At the r2SCAN level, NiRh$_{8}$ [No. 139] shows a net magnetic moment of 0.00 μB per atom.
According to r2SCAN, BaYHO$_{2}$ [No. 154] has a net magnetic moment of 0.00 μB per atom.
According to r2SCAN+rVV10, Na$_{2}$Sn(SH)$_{6}$ [No. 148] has a net magnetic moment of 0.00 μB per atom.
At the r2SCANh level, Sr2YSbO6 [Fm-3m] shows a net magnetic moment of 0.00 μB per atom.
According to r2SCAN+rVV10, ullmannite-type BiIrSe has a net magnetic moment of 0.00 μB per atom.
According to r2SCAN+rVV10, LaBi$_{15}$W$_{8}$O$_{48}$ [No. 1] has a net magnetic moment of 0.00 μB per atom.
According to r2SCAN, SrNd2Ga2O7 [P1] (remark: 4f moments left out) has a net magnetic moment of 0.00 μB per atom.
According to r2SCAN, Gd4PdGa12 [Im-3m] has a net magnetic moment of 0.00 μB per atom.